Computed values

When LaN2 (space group C2/c, #15) is calculated with r2SCAN meta-GGA, the formation energy is -1.05 eV/atom.